Zn2PdBa [#166] was studied in GGA-PBEsol, where its elastic constant C13 equals 25.39 GPa, its elastic constant C33 equals 74.16 GPa, its elastic constant C44 equals 10.27 GPa, its Hill-averaged Poisson ratio equals 0.362, its longitudinal sound speed in the polycrystalline material equals 3.381 km s⁻¹ and its aggregate shear-wave velocity VS equals 1.571 km s⁻¹.
strontium diazenide [#139] was studied in GGA-PBEsol, where its elastic constant C13 equals 18.84 GPa, its elastic constant C33 equals 317.0 GPa, its elastic constant C44 equals 19.26 GPa, its Hill-averaged Poisson ratio equals 0.293, its longitudinal sound speed in the polycrystalline material equals 5.478 km s⁻¹ and its aggregate shear-wave velocity VS equals 2.962 km s⁻¹.
Sn2LiNaI6 [#146] was studied in HSE, where its elastic constant C13 equals 4.88 GPa, its elastic constant C33 equals 13.12 GPa, its elastic constant C44 equals 5.17 GPa, its Hill-averaged Poisson ratio equals 0.273, its longitudinal sound speed in the polycrystalline material equals 1.796 km s⁻¹ and its aggregate shear-wave velocity VS equals 1.004 km s⁻¹.
IrZrGe [#187] was studied in GGA-PBEsol, where its elastic constant C13 equals 107.5 GPa, its elastic constant C33 equals 263.1 GPa, its elastic constant C44 equals 81.65 GPa, its intraband plasma frequency ωp (isotropic average) equals 5.017 eV, its free-carrier plasma energy in the ab plane equals 4.103 eV and its c-axis Drude plasma frequency equals 6.469 eV.
Within WC, Hf2MoIn [P4/mmm] is found to have an elastic constant C13 of 104.5 GPa, an elastic constant C33 of 154.1 GPa, an elastic constant C44 of 65.03 GPa, a Hill-averaged Poisson ratio of 0.315, a longitudinal sound speed in the polycrystalline material of 4.165 km s⁻¹ and an aggregate shear-wave velocity VS of 2.166 km s⁻¹.
Zn2CdMg2Se5 [#119] was studied in HSE, where its elastic constant C13 equals 45.43 GPa, its elastic constant C33 equals 72.27 GPa, its elastic constant C44 equals 27.72 GPa, its Hill-averaged Poisson ratio equals 0.330, its longitudinal sound speed in the polycrystalline material equals 4.273 km s⁻¹ and its aggregate shear-wave velocity VS equals 2.152 km s⁻¹.
Within GGA-PBEsol, RbAgTe [P-6m2] is found to have an elastic constant C13 of 8.93 GPa, an elastic constant C33 of 30.12 GPa, an elastic constant C44 of 10.11 GPa, a Hill-averaged Poisson ratio of 0.267, a longitudinal sound speed in the polycrystalline material of 2.989 km s⁻¹ and an aggregate shear-wave velocity VS of 1.686 km s⁻¹.
LiScSTe [P3m1] was studied in GGA-PBEsol, where its elastic constant C13 equals 27.83 GPa, its elastic constant C33 equals 70.27 GPa, its elastic constant C44 equals 3.71 GPa and its Hill-averaged Poisson ratio equals 0.374.
Within DFT-LDA, TaIr [P4/mmm] is found to have an elastic constant C13 of 246.0 GPa, an elastic constant C33 of 536.8 GPa, an elastic constant C44 of 162.4 GPa, a Hill-averaged Poisson ratio of 0.328, a longitudinal sound speed in the polycrystalline material of 4.921 km s⁻¹ and an aggregate shear-wave velocity VS of 2.492 km s⁻¹.
Within GGA-PBEsol, SnCdAg2Br6 [#146] is found to have an elastic constant C13 of 34.40 GPa, an elastic constant C33 of 48.68 GPa, an elastic constant C44 of 7.99 GPa, a Hill-averaged Poisson ratio of 0.414, a longitudinal sound speed in the polycrystalline material of 2.969 km s⁻¹ and an aggregate shear-wave velocity VS of 1.135 km s⁻¹.
Within GGA-PBEsol, Gd2BaO3 [#164] (remark: not the ground state) is found to have an elastic constant C13 of 78.82 GPa, an elastic constant C33 of 190.9 GPa, an elastic constant C44 of 82.24 GPa, a highest spin moment of any atom of 6.700 μ_B, a Hill-averaged Poisson ratio of 0.241 and a longitudinal sound speed in the polycrystalline material of 4.948 km s⁻¹.
Within HISS, AuTiZr2 [#123] is found to have an elastic constant C13 of 102.7 GPa, an elastic constant C33 of 182.8 GPa, an elastic constant C44 of 78.63 GPa, a Hill-averaged Poisson ratio of 0.287, a longitudinal sound speed in the polycrystalline material of 4.846 km s⁻¹ and an aggregate shear-wave velocity VS of 2.648 km s⁻¹.
AlCuV2 [#123] was studied in HISS, where its elastic constant C13 equals 128.6 GPa, its elastic constant C33 equals 271.5 GPa, its elastic constant C44 equals 112.0 GPa and its Hill-averaged Poisson ratio equals 0.367.
Within GGA-PBEsol, Ba2Ca2As2O [I4/mmm] is found to have an elastic constant C13 of 22.11 GPa, an elastic constant C33 of 86.36 GPa, an elastic constant C44 of 23.20 GPa, a Hill-averaged Poisson ratio of 0.229, a longitudinal sound speed in the polycrystalline material of 4.441 km s⁻¹ and an aggregate shear-wave velocity VS of 2.633 km s⁻¹.
Sr2CuAg [P4/mmm] was studied in GGA-PBEsol, where its elastic constant C13 equals 22.78 GPa, its elastic constant C33 equals 56.56 GPa, its elastic constant C44 equals 18.62 GPa, its intraband plasma frequency ωp (isotropic average) equals 5.400 eV, its free-carrier plasma energy in the ab plane equals 5.345 eV and its c-axis Drude plasma frequency equals 5.509 eV.
Within HSE, Fe2CoGe [P4/mmm] is found to have an elastic constant C13 of 99.91 GPa, an elastic constant C33 of 218.2 GPa, an elastic constant C44 of 86.60 GPa, a highest spin moment of any atom of 3.215 μ_B and a Hill-averaged Poisson ratio of 0.269.